Calculations on the band of the C-H stretch of CH2 bonded to C and N (the lower in wavenumber of 2 such; one mode per cell) at the reacting site after the step O-H* + Hf(NEtMe)4 → O-Hf(NEtMe)3* + HNEtMe on Si(100)-2×1 saturated with one OH and one H per dimer (OH groups aligned on one side of the row) (1.2 nm² cell) with r²SCAN+rVV10 (remark: not checked against measurements; this method's intensities are noisy on Si and Ge, and weak ones by twofold or more; the product may have lower forms) yield an IIR per cell (E ⊥ surface) of 5.4 km/mol. Calculations on the band of the Si-H stretch of SiH3 bonded to O (the higher in wavenumber of 2 such; 2 modes per cell) at the reacting site before the step O-SiH3* + H2O → O-SiH2(OH)* + H2 (earlier: SiH3(NiPr2) binds at O-H and loses NiPr2 as HNiPr2) on Q³ α-cristobalite SiO2(101) surface (4.9 SiOH nm⁻²) (1.6 nm² cell) with r²SCAN+rVV10 (remark: not checked against measurements) yield an IIR per cell (E ⊥ surface) of 40 km/mol.